Simulation summary

## bare TiN(100) surface, reaction Ru(C6H6)(chd) → Ru(chd)* + C6H6* (Ru(C6H6)(chd) = (benzene)(1,3-cyclohexadiene)ruthenium) at a full inhibitor layer of acetylacetone (enol) (bound by Hacac → C5H7O2* + ½ H2; 3.4 per nm²), less one molecule per cell,, 1.78 nm² supercell
rev-vdW-DF2//r2SCAN+rVV10 results
remark: not checked against measurements; from a constrained structure, not a true saddle; its electronic state is in doubt
activation barrier (from the adsorbed state): 1.71 eV